Q: What does r2SCAN molecular dynamics give for one impact of a neutral 50 eV Ar atom on clean Si₀.₅Ge₀.₅(100)-p(2×2) surface with buckled dimers (incident at 75° from the normal, on a line that passes 1.98 Å from Ge at the top and 1.95 Å from Si 0.9 Å below the top, slab at 0 K) (remark: not checked against measurements; one trajectory, not a mean)?
A: The number of the slab's bonds left broken is 0.00.

Task: estimate the PBEsol on HSE06 geometries result for interstitial Rh in diamond cubic Si (space group Fd-3m) (charge 0, spin 1/2, about C2v symmetry, nucleus: Si with 4 Si at 2.36 to 2.39 Å and 1 Rh at 2.73 Å, 2.73 Å from the atom with the most spin, mean of 4 alike) (remark: not a gapped ground state in this method; sensitive to the k-mesh; rough, as it's sensitive to the k-mesh; the isotropic part lacks core polarization).
Answer: isotropic ²⁹Si hyperfine coupling a -4.27 MHz and axial ²⁹Si hyperfine coupling b (A∥ = a + 2b) -2.39 MHz

Task: estimate the transition-state theory on ωB97M-V//r2SCAN+rVV10 result for pyridine adsorbed on OH-terminated a-MoO₃ (4.1 OH/nm²) as a model for molybdenum native oxide (10 Pa gas pressure, 1.46 nm² cell) (remark: not checked against measurements; one patch of a glass that a learned potential made).
Answer: log10 of the equilibrium fractional coverage by the intact molecule, ignoring reactions (250 °C) -5.6

Task: estimate the r2SCAN meta-GGA result for a Zn atom (bonded to 4 O; 3.62 Å from the defect) at an O vacancy (charge +2; the missing O was bonded to 2 In and 1 Zn; nearest metals Zn at 2.0 Å, In at 2.0 Å, In at 2.6 Å, Ga at 3.1 Å and Ga at 3.2 Å) in amorphous InGaZnO4 (cooled at 270 K/ps) (remark: such values missed their lab check; a learned potential made the glass).
Answer: quadrupole coupling C_Q of ⁶⁷Zn 26.3 MHz and field-gradient asymmetry η 0.23